Simulation summary

With MACE-MPA-0 (machine-learned potential), we obtain for Bi incorporated on the Hg sublattice (Bi_Hg) (site 2 of 3) in ordered Hg0.6Zn0.4Se (Cm) (sublattice concentration 1/9) an energy of substitution of 0.56 eV.